1. clean Ru(0001), phenylphosphonic acid adsorbed, lateral cell area 1.01 nm², under 10 Pa of gas: transition-state theory on optB88-vdW//r2SCAN+rVV10 (remark: not checked against measurements) log10 of the fractional coverage of physisorbed or chemisorbed intact molecules in equilibrium with the gas at 250 °C, not counting reactions 0.0
2. Al(CH3)ClI* dissociation to Al(CH3)I* + Cl* on the (110) face of the γ phase of TiAl, Al-terminated: optB88-vdW//rev-vdW-DF2 (remark: the same calculation in rev-vdW-DF2 missed its lab check) activation energy from the adsorbed reactant 0.20 eV, apparent activation barrier, referenced to the gas-phase reactant -1.62 eV
3. a-InGaZnO (In:Ga:Zn = 1:2:1), O atom (bonded to 1 In and 3 Zn at 1.94 to 2.37 Å), defect-free quenched configuration #2: LAK on r2SCAN geometries (remark: such values missed their lab check; a learned potential made the glass) electric quadrupole coupling constant C_Q of the O-17 nucleus -2.87 MHz
4. cobalt disilicide (space group Fm-3m), randomly distributed O interstitials, N_defects/N_sites = 12.1/100, static ions, directional average: r2SCAN + Kubo-Greenwood on PBEsol geometries (remark: not checked against measurements) ρ_res 197 micro-ohm cm, specific residual resistivity of the defects ρ0/c 16 μΩ cm per % of sites
5. the gas-phase ion-pair formation e⁻ + CH2NHMe → NHMe⁺ (rearranged) + CH2⁻ + e⁻, parent molecule: methylaminomethyl radical: r2SCAN-D4//ωB97X-D3(BJ) (remark: not checked against measurements) thermodynamic threshold energy at 0 K 9.65 eV
6. wurtzite-type Al0.67Sc0.33N with boron substituted on 12.5% of the cation sites, no applied stress, one SQS realization with cell contents Al26Sc16B6N48, uniformly poled (one domain): r2SCAN (remark: not checked against measurements) second-order elastic constant C11 293 GPa, second-order elastic constant C12 147 GPa, second-order elastic constant C13 121 GPa, second-order elastic constant C33 185 GPa, second-order elastic constant C44 97 GPa
7. an intermediate of the gas-phase ligand exchange MoOCl3 + BH3 → MoH(O)Cl2 + BH2Cl, doublet, with both the old and the new bonds: r2SCAN-D4//ωB97X-D3(BJ) (remark: not checked against measurements) ΔH(298 K) relative to separated reactants -104.3 kJ mol⁻¹
8. monoclinic HfO2 (-111) surface after fluorination (18.3 × 10¹⁴ F atoms/cm²), surface Hf atom (bonded to 3 O and 4 F, and to O of the adsorbate; 2.2 Å below the adsorbate-free surface's top heavy atom) beside intact adsorbed RuO4, adsorbate coverage of 0.76 per nm²: PBEsol ΔSCF on r2SCAN+rVV10 geometries (remark: its lab check passed, but had no case like this; the surface is metastable, as it has a lower form; its calibration, in a metal, may not carry over; a bond of the surface opens; less sure for a transition metal in a compound) BE(Hf 4f7/2) relative to E_vac of the surface prior to adsorption (single-line experimental calibration) 24.28 eV
9. a C dangling bond (backed by three Si) near the interface of SiO2 on the polar faces of 4H-SiC, 0.8 Å into the 4H-SiC from interface 2, the C face, (000-1), of 4H-SiC against SiO2, total charge 0, reaction: among the atoms of C• + HCl, a step that breaks Cl-H and forms Si-Cl and O-H: HISS (remark: one path at one site in one model; a more direct path may be much lower; not checked against measurements) forward activation energy 1.73 eV, reverse activation energy 0.42 eV
10. SiH3SiH* dissociation to SiH3* + SiH* on TaSi2(10-12)-Si: harmonic transition-state theory on RPBE//rev-vdW-DF2 log10(k1/s⁻¹), forward step, T = 200 °C 5.9, log10(k1/s⁻¹), forward step, T = 300 °C 7.2, log10(k1/s⁻¹), forward step, T = 400 °C 8.1, log10 of the site-normalized backward rate constant in s⁻¹ at unit coverages, 300 °C 5.0
11. dissociative electron capture by gaseous GeH3Cl to give GeH2Cl⁻ and atomic hydrogen: B2GP-PLYP-D3(BJ)//ωB97X-D3(BJ) (remark: not checked against measurements) thermodynamic threshold energy at 0 K 1.21 eV
12. near-interface oxygen vacancy in a-Al2O3/a-In3GaZn2O8, d = 2.3 Å from interface 1 into a-In3GaZn2O8, first shell 2 Ga / 1 Zn: HSE06 (remark: one site in one model; a metastable level; the glass itself may hold the carrier; not converged with the cell's size; this method missed its lab check) Fermi level above the amorphous In3GaZn2O8 VBM at which charge states +1 and 0 have equal formation energy 2.07 eV, E_CBM(a-In3GaZn2O8) − ε(+1/0) 0.20 eV, Fermi level above the amorphous Al2O3 VBM at which charge states +1 and 0 have equal formation energy 1.91 eV, E_CBM(a-Al2O3) − ε(+1/0) 3.53 eV